[r2SCAN+rVV10] tetragonal La4Sb3Cl (I4/mmm, #139): bulk modulus = 57 GPa
[r2SCAN meta-GGA] tetragonal Pt5Be4Cd intermetallic (P4/mmm, #123): bulk modulus = 208 GPa
[r2SCAN meta-GGA] Ta2Nb (P-3m1): bulk modulus = 194 GPa
[r2SCAN+rVV10] monoclinic thallium holmium selenide (Tl3HoSe3) (P21/m, #11): bulk modulus = 21 GPa
[r2SCAN meta-GGA] Bi3Te2S (P-3m1): bulk modulus = 24 GPa
[r2SCAN+rVV10] Lu2OsIn (P4/mmm): bulk modulus = 100 GPa
[r2SCAN+rVV10] monoclinic lead tin iridium telluride (Pb8Sn7IrTe16) (Cm, #8): bulk modulus = 36 GPa
[r2SCAN meta-GGA] orthorhombic Ti13Pb3 intermetallic (Pmm2, #25): bulk modulus = 100 GPa